With LDA, we obtain for a sheet of Bi2Te2S (R3m) (1 layer) an effective mass of electrons of 0.10 m_e.

With PET-OMat-S (machine-learned potential), we obtain for the (11-20) face of GaAlAs2 (P3m1) (4.0-Å-thick slab) a γ_surf of 0.49 J/m2.